Calculated properties

Within vdW-DF-cx, AlF3 [Pm-3m] (-1% biaxial strain in the (001) plane) is found to have a conduction-band effective mass of 0.56 mₑ. rock-salt LaP (under biaxial strain of +2.4% in the (001) plane) was studied in RPBE, where its total energy per atom referenced to zero strain equals 15.46 meV/atom and its average in-plane stress (tensile positive) equals 3.397 GPa. Experimentally, unstrained Cu2O (Pn-3m) has a hole mass of 0.56 m_e. Within r²SCAN, cuprite (Cu2O) (+2% axial strain in the [110] direction) is found to have a directionally averaged hole effective mass (harmonic mean) of 0.422 mₑ. MgZnSSe [P3m1, trigonal] was studied in GGA-PBE, where its directionally averaged hole effective mass (harmonic mean) equals 0.524 mₑ. Within WC, CaTiO2Te [P3m1, trigonal] is found to have a density of states within about 0.2 eV of the Fermi energy of 0.256 states/eV per atom. Within GGA-PBE, YNi4B4 (yttrium nickel boride) [P42/nmc, tetragonal] is found to have a largest local magnetic moment (spin contribution) of 0.000 μB. Within SevenNet-l3i5 (machine-learned potential), V4AlTe8 (vanadium aluminum telluride) [F-43m, cubic] is found to have a lowest zone-center optical phonon frequency (negative if imaginary) of 47.17 cm⁻¹. Within PBE+D3, the Ba-Hg compound BaHg [Pm-3m, cubic] is found to have a density of states within about 0.2 eV of the Fermi energy of 0.705 states/eV per atom, a Fermi-surface average of vF of 6.576 10⁵ m/s, a Hill shear modulus of 14.84 GPa, a Young's modulus E in the Hill approximation of 37.30 GPa, an elastic modulus C11 of 40.49 GPa and an elastic modulus C12 of 18.05 GPa. AuZn [Pm-3m] (on the lattice of MnZn) was studied in AM05, where its density of states within about 0.4 eV of the Fermi energy equals 0.219 states/eV per atom. Within TPSS, Mg2Co3O5 (magnesium cobalt oxide) [Imm2, orthorhombic] (remark: doubtful) is found to have a largest local magnetic moment (spin contribution) of 2.369 μB. Within r²SCAN, LiCdPO4 [I-4, tetragonal] (under biaxial strain of -0.8% in the (110) plane) is found to have a theoretical minimum direct band gap of 4.270 eV. Within HSE03, BiSb3SeTe5 [Cm] (-1% biaxial strain in the (001) plane) is found to have a theoretical band gap of 0.37 eV. In4GaAlSb6 (indium gallium aluminum antimonide) [Cm, monoclinic] (+3% axial strain in the [100] direction) was studied in GGA-PBEsol, where its longest Al bond length in the first coordination shell equals 2.726 Å and its avg. transverse strain εT equals -0.962 %. La2ScInO6 (lanthanum scandium indium oxide) [P21/c, monoclinic] was studied in GGA-PBE, where its cell parameter a equals 8.270 Å, its b-axis length equals 5.729 Å, its length of lattice vector c equals 5.921 Å, its mass density equals 6.316 g/cm3, its avg. NN distance rNN equals 2.192 Å and its β (conventional cell) equals 90.07 degrees. ordered HgSe0.5Te0.5 [P-4m2, tetragonal] (-4.5% [001] uniaxial strain, lateral dimensions fixed) was studied in MACE-MPA-0 (machine-learned potential) (remark: without LO-TO splitting), where its ω_max(Γ) equals 140 cm⁻¹. Nb3VSe6 [P6322] (+2.25% uniaxial strain along [1-100]) was studied in GGA-PBEsol, where its mean atomic volume equals 19.6 Å³ per atom.